First-principles data

r2SCAN meta-GGA predicts that the (01-11) surface of α-quartz SiO2 (P3221) has a surface energy of 1.3 J/m2. When SiO2 (quartz, P3121) is measured, the mean surface energy is 0.78 J/m² (powder). r²SCAN+rVV10 gives MgHg2 (P6_3/mmc) a bulk modulus of 51 GPa.